DFT results

At the BEEF-vdW level, ordered W0.5Mo0.5STe (No. 164) (remark: doubtful: it includes the strain energy of another functional's geometry) shows a formation energy of -0.44 eV per atom.